We ran LAK on r2SCAN geometries on an O atom (bonded to 2 Ga and 1 Zn; 2.75 Å from the defect) at interstitial H (charge -1; as a hydroxyl; nearest metals Ga at 2.5 Å, Ga at 2.5 Å, Zn at 2.6 Å, Zn at 3.0 Å and In at 3.3 Å) in amorphous InGaZnO4 (remark: such values missed their lab check; a learned potential made the glass; it may ionize in a larger cell; metals trap two of the electrons, and in HSE06 such forms are almost never as stable as charge +1; includes a lasting rearrangement of the glass) and found that its ¹⁷O NMR quadrupolar coupling parameter C_Q is 5.54 MHz.
We ran RPBE//rev-vdW-DF2 on the reaction CH2CHCHCH2O* + O* → CH2CHCHCHO* + OH* on Ru(0001) (remark: not checked against measurements) and found that its surface reaction energy ΔE, each adsorbate in its own cell is 0.27 eV.
When a Se-for-O substitution in α-quartz silicon(IV) oxide (charge -1, spin 1/2, about C1 symmetry, nucleus: O with 2 Si at 1.59 to 1.67 Å, 1.67 Å from the atom with the most spin) is calculated with r2SCAN on HSE06 geometries (remark: this charge is never the stable one; in a test radical the isotropic part was over 25% off the all-electron value), the ¹⁷O A_iso is -20.3 MHz and the anisotropic ¹⁷O hyperfine coupling constant b (A∥ = a + 2b) is -2.39 MHz.
We ran r2SCAN+rVV10 on adsorbed Sn cluster of size n = 3 on Si(111) whose top Si atoms each carry one H (non-reacted adsorption configuration) (remark: this method missed its lab check; rests on an intact structure that is metastable against reacting with the surface) and found that its energy of the heaped or upright form less the flat-lying form is -0.25 eV.
When the reaction BuSH → SH* + C4H9* (BuSH = butanethiol) on bare Cu(100) (1.01 nm² cell) is calculated with optB88-vdW//r2SCAN+rVV10 (remark: not checked against measurements), the reaction energy to the adsorbed products relative to the separated reactants (annealed surface) is -1.21 eV.
When the reaction Ti(NH3)CpCl2* → Ti(NH2)CpCl2* + H* on N/Ti-terminated TiN(100) is calculated with RPBE//rev-vdW-DF2, the activation energy (Ea) relative to the adsorbed reactant state is 1.04 eV.
When the reaction O-H* + TiCl4 → O-TiCl3* + HCl on amorphous HfO2 with 6.7 OH per nm² (1.19 nm² cell) is calculated with r2SCAN+rVV10 (remark: one patch of a glass that a learned potential made), the H–Cl separation at the saddle point for the bond that forms is 1.63 Å, the Ti–O separation at the saddle point for the bond that forms is 1.84 Å, the dTS(O–H) of the bond cleaved in the reaction is 1.13 Å, the dTS(Ti–Cl) of the bond cleaved in the reaction is 3.30 Å, the lower bound on the imaginary frequency of the transition state is 111 cm⁻¹ and the zero-point energy correction to the transition-state energy relative to the separated reactants is -0.06 eV.
We ran RPBE ΔSCF on r2SCAN+rVV10 geometries on a C atom (in C6H16NSi; bonded to 3 H and C; one of 4 alike) of reacted SiH3(NiPr2) (split into C6H16NSi (on Mo) and H (on Mo)) on bare Mo(110) surface (surface coverage 0.89 nm⁻²) (remark: its lab check passed, but had no case like this; other products may be lower; a charge-transfer final state, so the main line may lie higher) and found that its carbon 1s electron binding energy below the Fermi level after calibration against a single experimental peak is 284.70 eV.